r2SCAN gives Hf$_2$Rh$_3$Sn (P-3m1) a plasma frequency ω$_p$ of 3.81 eV, a Fermi velocity v$_F$ (rms) of 4.07 ×10⁵ m/s, a product of resistivity and mean free path of 14.1 ×10⁻¹⁶ Ω m², a smallest principal plasma frequency of 3.70 eV, a largest principal plasma frequency of 4.02 eV and a ρ × λ (best axis) of 12.7 ×10⁻¹⁶ Ω m².